Calculated properties

PET-OMAD-S (machine-learned potential) run on IrPtSi2 (space group #31) finished: bulk elastic modulus = 207 GPa
PBE run on Y2ScGaN4 (space group R-3m) finished: bulk elastic modulus = 172 GPa
PET-MAD-S 1.6 (machine-learned potential) run on ordered HfS1.75Se0.25 (space group #160) finished: bulk elastic modulus = 47 GPa
PBEsol run on GaAl2B3P6 (space group #156) finished: bulk elastic modulus = 110 GPa
MACE-MPA-0 (machine-learned potential) run on KBiSn2O6 (space group #225) finished: bulk elastic modulus = 163 GPa
PBEsol run on ordered GeSe0.25S0.75 (space group #221) finished: bulk elastic modulus = 71 GPa
PBE+D3 run on trigonal Te (space group P3121) finished: bulk elastic modulus = 31 GPa; vs measured: bulk modulus 23.02 GPa (hexagonal)
MACE-MPA-0 (machine-learned potential) run on Sc2InHf2N5 (space group R-3m) finished: bulk elastic modulus = 141 GPa